Formula & Symmetry & Theory & Lightness in the CIE L*a*b* color space & CIE a* & CIELAB yellow-blue coordinate b* & Chroma C* \\
\hline
tetragonal Al2ScSi & I4/mmm & DFT (r2SCAN) & 82 & 0.00 & -3 & 3 \\